Calculated properties

Calculations on orthorhombic HfWO4 (space group Pmn2_1) (2 GPa) with GGA-PBE yield a near-Fermi-level density of states (DOS, window half-width ≈ 0.4 eV) of 0.336 states/eV per atom.

With GFN1-xTB (tight binding), we obtain for TaSi7C8 (space group R3m) (remark: doubtful: the average over energy may be far from the value at the Fermi level itself, and can even change the other way) a near-Fermi-level density of states (DOS, window half-width ≈ 0.4 eV) of 0.153 states/eV per atom.

Calculations on orthorhombic La4Mn3CoSi4 (space group Pmm2) with GGA-PBEsol yield a near-Fermi-level density of states (DOS, window half-width ≈ 0.4 eV) of 0.912 states/eV per atom, a spin polarization P close to the Fermi level of -38.11 % and a highest spin magnetic moment among all atomic sites of 1.772 μ_B.

Calculations on tetragonal WMoIrO9 (space group P4mm) (3 GPa) with GGA-PBE (remark: doubtful: the average over energy may be far from the value at the Fermi level itself, and can even change the other way) yield a near-Fermi-level density of states (DOS, window half-width ≈ 0.4 eV) of 0.285 states/eV per atom.

With rev-vdW-DF2, we obtain for tetragonal Fe3SSe2 (space group P4/nmm) ((001)-plane biaxial strain: +1.6%, cell clamped out of plane) a near-Fermi-level density of states (DOS, window half-width ≈ 0.4 eV) of 0.698 states/eV per atom, a spin polarization P close to the Fermi level of -1.99 %, a highest spin magnetic moment among all atomic sites of 0.061 μ_B, an E(ε) − E(0) of 5.040 meV/atom and an average in-plane normal stress (+ tensile, − compressive) of 3.022 GPa.

With GGA-PBE, we obtain for monoclinic ordered Ta0.5Nb0.5VN2 (space group Pm) (+1.5% [100] uniaxial strain) a near-Fermi-level density of states (DOS, window half-width ≈ 0.4 eV) of 0.172 states/eV per atom, an E(ε) − E(0) of 3.617 meV/atom and an applied uniaxial stress (σ > 0 for tension) of 7.938 GPa.

With rev-vdW-DF2, we obtain for trigonal Si6C5Ge (space group P3m1) (1.5 GPa) a near-Fermi-level density of states (DOS, window half-width ≈ 0.4 eV) of 0.141 states/eV per atom.

With RPBE, we obtain for hexagonal ordered Ta0.5Nb0.5C (space group P-6) (10 GPa) a near-Fermi-level density of states (DOS, window half-width ≈ 0.4 eV) of 0.515 states/eV per atom.